{"compound": "K3Mn2AuO4", "space_group": "P4/mmm", "method": "r2SCAN", "calculated minimum direct band gap [eV]": 0.92}
{"compound": "TiNbMo", "space_group": "P-3m1", "method": "r2SCAN", "mass density [g/cm³]": 7.85, "energy relative to competing phases [meV per atom]": 0, "E_coh [eV per atom]": 5.66, "N(EF) [per eV per atom]": 1.12}